Computed values

rock-salt HfC (Fm-3m) by MGGAC → average DOS within approximately ±0.4 eV of the Fermi level 0.110 states/eV per atom
Al2AsInP2 (I-4m2, #119) by GFN1-xTB (tight binding) → volume 23 Å^3/atom
La2AgC (R-3m) by DFT (r2SCAN) → average DOS within approximately ±0.2 eV of the Fermi level 0.756 states/eV per atom, mean Fermi velocity ⟨vF⟩ 3.073 10⁵ m/s, polarization-averaged intraband plasma energy 3.022 eV, ωp (basal plane) 3.499 eV, Drude plasma energy ħω_p along the c axis 1.704 eV, directionally averaged resistivity–mean free path product 19.73 10⁻¹⁶ Ω m²
AgAl3CuLa (P-6m2, #187) by DFT (PBEsol) → ρ0λ within the basal plane 15.91 10⁻¹⁶ Ω m², ρλ figure of merit for c-axis transport 20.86 10⁻¹⁶ Ω m², isotropic Poisson ratio (VRH) 0.256, longitudinal sound velocity vl (polycrystalline) 5.381 km/s, transverse acoustic velocity vT in polycrystalline form 3.083 km/s, Debye temperature ΘD from the average sound velocity 386.5 K
AsCo3Mg2 (R-3m, #166) by DFT (PBEsol) → transverse acoustic velocity vT in polycrystalline form 3.418 km/s, Debye temperature ΘD from the average sound velocity 480.6 K
Al3As3Bi2In2 (R3m, #160) by hybrid DFT (HSE06) → enthalpy of formation -0.2 eV/atom
ordered BeS0.8Te0.2 (I-4m2, #119) by SevenNet-0 (machine-learned potential) → bulk modulus B0 84 GPa
wurtzite-kesterite Ag2S4SiZn, (010)-plane biaxial strain: +3% by r2SCAN-L → ΔE vs. the undeformed cell 9.443 meV/atom, mean in-plane stress (negative in compression) 2.476 GPa
In2Rh (P4/mmm, #123) by RPA@r2SCAN (remark: doubtful: it includes the strain energy of another functional's geometry) → relative energy vs. the I4/mcm polymorph 34.82 meV/atom
Cd2HgSe4Zn (Cm, #8), (001)-plane biaxial strain: +0.8% by hybrid DFT (HSE06) → theoretical band gap 1.1 eV
Ta2W3Mo2 (R-3m) by EAM (force field) → Hill-averaged shear modulus GH 116.6 GPa, VRH Young's modulus 303.8 GPa, single-crystal elastic constant C11 416.6 GPa, single-crystal elastic constant C12 181.5 GPa, single-crystal elastic constant C13 173.5 GPa, single-crystal elastic constant C33 419.9 GPa
vanadium(IV) selenide (Pnma, #62), at the lattice parameters of HfSe2 by DFT (PBEsol) (remark: without LO-TO splitting) → top zone-centre optical mode 232 cm-1
Cs2Na2Mg4SbAs3 (I4mm) by PET-OMAD-S (machine-learned potential) → volume 30 Å^3/atom
BrH2La (R-3m, #166), at 4.5 GPa by HISS → theoretical band gap 3.7 eV
InRb2SbTe4 (P2/m, #10) by DFT (PBEsol) → enthalpy of formation -0.5 eV/atom
CuNbNi6 (Cmmm, #65) by SevenNet-l3i5 (machine-learned potential) → Hill-averaged shear modulus GH 63.99 GPa, VRH Young's modulus 173.8 GPa, frequency of the highest optical mode at Γ in the computed cell 288.6 cm-1, enthalpy of mixing ΔH_mix from the I4/mmm end members NbNi3 and CuNi3 -13.29 meV/atom, isotropic Poisson ratio (VRH) 0.358, longitudinal sound velocity vl (polycrystalline) 5.659 km/s